We ran r2SCAN on Nb6C3N [R3, rhombohedral] (remark: metallic, and in good metals electrons carry most of the heat) and found that its electronic thermal conductivity from the Wiedemann–Franz law at 300 K is 8.2 W m⁻¹ K⁻¹, its K/μ is 2.25, its compressional wave velocity is 7.43 km s⁻¹, its transverse sound velocity is 3.93 km s⁻¹, its Debye-averaged speed of sound is 4.39 km s⁻¹, its TD is 558 K and its κL,min is 1.5 W m⁻¹ K⁻¹.
When NiAsSe [P2_13, cubic] is calculated with r2SCAN (remark: metallic, and in good metals electrons carry most of the heat), the electronic thermal conductivity from the Wiedemann–Franz law at 300 K is 32 W m⁻¹ K⁻¹, the K/μ is 1.78, the compressional wave velocity is 5.20 km s⁻¹, the transverse sound velocity is 2.94 km s⁻¹, the Debye-averaged speed of sound is 3.27 km s⁻¹, the TD is 382 K and the κL,min is 0.95 W m⁻¹ K⁻¹.
We ran r2SCAN on CrAu4 [I4/m, tetragonal] (remark: metallic, and in good metals electrons carry most of the heat) and found that its electronic contribution to the thermal conductivity (WF law, PBEsol, 300 K) is 92 W m⁻¹ K⁻¹, its K/μ is 3.86, its compressional wave velocity is 3.44 km s⁻¹, its transverse sound velocity is 1.51 km s⁻¹, its Debye-averaged speed of sound is 1.70 km s⁻¹, its TD is 197 K and its κL,min is 0.54 W m⁻¹ K⁻¹.
We ran r2SCAN on HfNb2Mo [Immm, orthorhombic] (remark: metallic, and in good metals electrons carry most of the heat) and found that its electronic thermal conductivity from the Wiedemann–Franz law at 300 K is 33 W m⁻¹ K⁻¹, its K/μ is 2.92, its compressional wave velocity is 4.82 km s⁻¹, its transverse sound velocity is 2.34 km s⁻¹, its Debye-averaged speed of sound is 2.63 km s⁻¹, its TD is 297 K and its κL,min is 0.76 W m⁻¹ K⁻¹.
When ScPd2Zn [P4/mmm, tetragonal] is calculated with r2SCAN (remark: metallic, and in good metals electrons carry most of the heat), the electronic thermal conductivity from the Wiedemann–Franz law at 300 K is 41 W m⁻¹ K⁻¹, the K/μ is 2.94, the compressional wave velocity is 4.83 km s⁻¹, the transverse sound velocity is 2.33 km s⁻¹, the Debye-averaged speed of sound is 2.62 km s⁻¹, the TD is 311 K and the κL,min is 0.84 W m⁻¹ K⁻¹.
When LaMg5Ag2 [Immm, orthorhombic] is calculated with r2SCAN (remark: metallic, and in good metals electrons carry most of the heat), the electronic thermal conductivity from the Wiedemann–Franz law at 300 K is 43 W m⁻¹ K⁻¹, the K/μ is 2.67, the compressional wave velocity is 4.20 km s⁻¹, the transverse sound velocity is 2.10 km s⁻¹, the Debye-averaged speed of sound is 2.35 km s⁻¹, the TD is 244 K and the κL,min is 0.57 W m⁻¹ K⁻¹.
We ran r2SCAN on CoP [Pnma] (remark: metallic, and in good metals electrons carry most of the heat) and found that its electronic thermal conductivity from the Wiedemann–Franz law at 300 K is 24 W m⁻¹ K⁻¹, its K/μ is 1.69, its compressional wave velocity is 7.35 km s⁻¹, its transverse sound velocity is 4.23 km s⁻¹, its Debye-averaged speed of sound is 4.70 km s⁻¹, its TD is 623 K and its κL,min is 1.7 W m⁻¹ K⁻¹.
We ran r2SCAN on W5Mo7 [P2/m, monoclinic] (remark: metallic, and in good metals electrons carry most of the heat) and found that its electronic thermal conductivity from the Wiedemann–Franz law at 300 K is 130 W m⁻¹ K⁻¹, its K/μ is 2.06, its compressional wave velocity is 5.87 km s⁻¹, its transverse sound velocity is 3.19 km s⁻¹, its Debye-averaged speed of sound is 3.56 km s⁻¹, its TD is 422 K and its κL,min is 1.1 W m⁻¹ K⁻¹.
When Zr4CN3 [R-3m, rhombohedral] is calculated with r2SCAN (remark: metallic, and in good metals electrons carry most of the heat), the electronic thermal conductivity from the Wiedemann–Franz law at 300 K is 43 W m⁻¹ K⁻¹, the K/μ is 1.53, the compressional wave velocity is 8.20 km s⁻¹, the transverse sound velocity is 4.85 km s⁻¹, the Debye-averaged speed of sound is 5.37 km s⁻¹, the TD is 692 K and the κL,min is 1.9 W m⁻¹ K⁻¹.
We ran r2SCAN on Y2Cu3Zn [Cm, monoclinic] (remark: metallic, and in good metals electrons carry most of the heat) and found that its electronic thermal conductivity from the Wiedemann–Franz law at 300 K is 18 W m⁻¹ K⁻¹, its K/μ is 4.06, its compressional wave velocity is 4.13 km s⁻¹, its transverse sound velocity is 1.78 km s⁻¹, its Debye-averaged speed of sound is 2.01 km s⁻¹, its TD is 228 K and its κL,min is 0.62 W m⁻¹ K⁻¹.
We ran r2SCAN on ScTi2N [Cmmm, orthorhombic] (remark: metallic, and in good metals electrons carry most of the heat) and found that its electronic thermal conductivity from the Wiedemann–Franz law at 300 K is 23 W m⁻¹ K⁻¹, its K/μ is 1.69, its compressional wave velocity is 7.28 km s⁻¹, its transverse sound velocity is 4.19 km s⁻¹, its Debye-averaged speed of sound is 4.65 km s⁻¹, its TD is 560 K and its κL,min is 1.4 W m⁻¹ K⁻¹.
We ran r2SCAN on LaCo2GeB [I4mm, tetragonal] (remark: metallic, and in good metals electrons carry most of the heat) and found that its electronic thermal conductivity from the Wiedemann–Franz law at 300 K is 21 W m⁻¹ K⁻¹, its K/μ is 1.73, its compressional wave velocity is 5.39 km s⁻¹, its transverse sound velocity is 3.08 km s⁻¹, its Debye-averaged speed of sound is 3.42 km s⁻¹, its TD is 410 K and its κL,min is 1.0 W m⁻¹ K⁻¹.
When Ca2Sn2AsP [P4mm, tetragonal] is calculated with r2SCAN+rVV10 (remark: metallic, and in good metals electrons carry most of the heat), the electronic thermal conductivity at 300 K from the Wiedemann–Franz law (r2SCAN) is 23 W m⁻¹ K⁻¹, the K/μ is 1.70, the compressional wave velocity is 4.50 km s⁻¹, the transverse sound velocity is 2.59 km s⁻¹, the Debye-averaged speed of sound is 2.87 km s⁻¹, the TD is 289 K and the κL,min is 0.61 W m⁻¹ K⁻¹.
When ZrCuSi2 [P4/nmm] is calculated with r2SCAN (remark: metallic, and in good metals electrons carry most of the heat), the electronic thermal conductivity from the Wiedemann–Franz law at 300 K is 32 W m⁻¹ K⁻¹, the K/μ is 1.48, the compressional wave velocity is 6.79 km s⁻¹, the transverse sound velocity is 4.05 km s⁻¹, the Debye-averaged speed of sound is 4.48 km s⁻¹, the TD is 535 K and the κL,min is 1.3 W m⁻¹ K⁻¹.
We ran r2SCAN on Rh3Zn2In [P4/mmm, tetragonal] (remark: metallic, and in good metals electrons carry most of the heat) and found that its electronic thermal conductivity from the Wiedemann–Franz law at 300 K is 170 W m⁻¹ K⁻¹, its K/μ is 2.25, its compressional wave velocity is 5.28 km s⁻¹, its transverse sound velocity is 2.79 km s⁻¹, its Debye-averaged speed of sound is 3.12 km s⁻¹, its TD is 383 K and its κL,min is 1.0 W m⁻¹ K⁻¹.
We ran r2SCAN on Y4RuAg3 [P4/mmm, tetragonal] (remark: metallic, and in good metals electrons carry most of the heat) and found that its electronic thermal conductivity from the Wiedemann–Franz law at 300 K is 36 W m⁻¹ K⁻¹, its K/μ is 2.56, its compressional wave velocity is 4.14 km s⁻¹, its transverse sound velocity is 2.10 km s⁻¹, its Debye-averaged speed of sound is 2.35 km s⁻¹, its TD is 247 K and its κL,min is 0.58 W m⁻¹ K⁻¹.